Simulation summary

polar o-phase (Pca21) Hf₀.₅Zr₀.₅O₂ (001) film with 6 layers of metal ions and vacuum on both sides, polar axis c, Hf and Zr in alternate planes, 1×2 cell, with 2 × (OH⁻ added on the positive face and H⁺ added on the negative face), doped with 1 Ca for Hf and 1 O vacancy per 53 Å² cell, dopants in the outermost cation layer at the polarization's negative face by PBEsol on r2SCAN+rVV10 geometries (remark: not checked against measurements) → ΔE_sol per Ca, B1 CaO → m-HfO₂ -1.020 eV per Ca